DFT results

Compound, System, Theory, Remark, 0 K thermochemical threshold energy [eV]
formation of neutral Cl and a weakly bound [NiCl(thf)]⁻ fragment cluster by DEA to NiCl₂(thf) in the gas phase, thf: tetrahydrofuran, ωB97M-V//ωB97X-D3(BJ), not checked against measurements; a ground state's spin is unsure, 3.13
dissociative electron attachment to gas-phase WOBr₃ yielding O⁻ and WBr₃, -, ωB97M-V//ωB97X-D3(BJ), not checked against measurements, 5.43